In3Ga3P2As4 in Pm by optPBE-vdW -> shear modulus (Hill average) 30.68 GPa, Young's modulus (Hill average) 77.67 GPa, highest zone-centre vibration of the computed cell 312.5 cm⁻¹, Poisson's ratio (Hill average) 0.266, Vickers hardness (empirical estimate) 4.633 GPa, longitudinal speed of sound in a polycrystal 4.436 km/s
CaPt3B in P-6m2, H_i (q = 0) center, 30-atom supercell, referenced to the pure elements by HSE06 (remark: doubtful: it includes the strain energy of another functional's geometry) -> formation energy 0.53 eV
TaMo5Pt10 in Immm by PET-OMAD-S (machine-learned potential) -> shear modulus (Hill average) 119.1 GPa, Young's modulus (Hill average) 311.8 GPa, highest zone-centre vibration of the computed cell 218.8 cm⁻¹, energy of mixing from Mo3Pt5 and Ta3Pt5 in the Cmmm structure 24.00 meV/atom, Poisson's ratio (Hill average) 0.308, longitudinal speed of sound in a polycrystal 4.889 km/s
Cr3Pd2 (110) surface in I4/mmm, 3.9 Å thick by LDA -> density of states within about 0.2 eV of the Fermi level 1.185 states/eV per atom
NiCu4Al5 in P4/mmm, (101) surface, 5.8 Å film by PBEsol -> work function 4.33 eV
indium sesquitelluride (0001) surface in R-3c, 10.0 Å thick by LDA -> electron affinity 5.51 eV
BaCa4Se5 in C2/m by HSE06 -> mean distance from Se to its 6 nearest neighbours 3.048 Å
BaMgAu2Ga in I-4m2, In_Au center, 1 in every 10 substituted by rMS-RPBEl (remark: doubtful: it includes the strain energy of another functional's geometry) -> substitution energy 0.76 eV
Ba3SrN2FBr in Pm by SevenNet-0+D3(BJ) (machine-learned potential) -> volume 24.9 Å³ per atom
In4Se3S in Pm, freestanding sheet, layer number N = 1 by GW (G₀W₀@r²SCAN) -> computed smallest direct gap 3.300 eV
Mg3CdF8 in Cmmm, v_Mg (q = 0) center (site 2 of 2), 24-atom supercell, referenced to the pure elements by SevenNet-l3i5 (machine-learned potential) -> formation energy 12.17 eV
MoSn2 in I4/mcm, Ge_Sn center, 1 in every 16 substituted by r²SCAN-L (remark: doubtful: it includes the strain energy of another functional's geometry) -> substitution energy 0.17 eV
TiPdSi in Pnma, (010) surface, 3.7 Å film by HSE06 -> computed band gap 0.00 eV
HfZr3S7Se in P3m1, v_S (q = 0) center (site 1 of 7), 36-atom supercell, referenced to the pure elements by rev-vdW-DF2 -> formation energy 3.58 eV
BaCa2MgSi2O8 in P-3, Ag substituting for Ca, 1 in 6 by PBEsol+D3(BJ) (remark: doubtful: it includes the strain energy of another functional's geometry) -> substitution energy 8.01 eV
Sc4TiAs5, (100)-oriented film, thickness ≈ 8 Å, indexed as {310} in the underlying cubic cell by HSE06 -> work function 3.96 eV
SrRh2Ga2 in P4/nmm, (100) surface, 4.3 Å film by r2SCAN (remark: doubtful) -> density of states within about 0.2 eV of the Fermi level 0.330 states/eV per atom
BaCrS2 in P4/nmm, (100) surface, 6.8 Å film by r2SCAN -> density of states within about 0.2 eV of the Fermi level 0.280 states/eV per atom, spin polarisation near the Fermi level 100 %, largest spin moment on one atom 3.781 μB
Y3CuO in Cmcm, v_Cu (q = 0) center, 30-atom supercell, referenced to the pure elements by PBEsol -> formation energy 1.17 eV
SrAu2AgZn2 in P-3m1, (11-20) surface, 8.9 Å film by HSE06 (remark: doubtful: it includes the strain energy of another functional's geometry) -> surface energy 0.81 J/m²
La2Cu3ZnAl4 in P-4m2, Al_La (q = 0) center, 30-atom supercell, referenced to the pure elements by PBEsol -> formation energy 3.03 eV
InGa3TeSe3 in P3m1, In_Te (q = 0) center, 32-atom supercell, referenced to the pure elements by rVV10 (remark: doubtful) -> formation energy 1.82 eV
CsBi2Br7 in P-1, Sn_Bi center (site 2 of 2), 1 in every 8 substituted by DD-r²SCANH (remark: doubtful) -> computed widest gap near the Fermi level 1.802 eV
H2V2O5 (100) surface in C2/m, 11.9 Å thick by PBEsol -> density of states within about 0.2 eV of the Fermi level 0.359 states/eV per atom, spin polarisation near the Fermi level 98.09 %, largest spin moment on one atom 0.981 μB
PdGeSe4, freestanding sheet by PBEsol -> electron affinity 5.11 eV
La2CuSi2 in C2/m, Ga_Si center (3-fold site), 1 in every 12 substituted by r2SCAN -> density of states within about 0.4 eV of the Fermi level 0.602 states/eV per atom
InSeO3F in P-1 by PBEsol -> computed band gap 3.17 eV
Rb2RuCl4Br2 in I4/mmm by AM05 -> density of states within about 0.4 eV of the Fermi level 0.466 states/eV per atom, spin polarisation near the Fermi level -83.10 %, largest spin moment on one atom 1.406 μB
CaTaNO2 (100) surface in I4/mcm, 10.9 Å thick by SOGGA (remark: doubtful: it includes the strain energy of another functional's geometry) -> surface energy 1.27 J/m²
ZrV3Mo2N6 in P3m1 by PBEsol -> elastic constant C33 746.4 GPa, elastic constant C44 249.1 GPa, Poisson's ratio (Hill average) 0.231
Al4PAs3 (11-20) surface in P3m1, 9.9 Å thick by LDA -> electron affinity 3.98 eV
nickel phosphorus triselenide in R-3, freestanding sheet, thickness of 2 layers by rev-vdW-DF2 (remark: not the ground state) -> density of states within about 0.2 eV of the Fermi level 0.663 states/eV per atom, spin polarisation near the Fermi level 11.55 %, largest spin moment on one atom 0.623 μB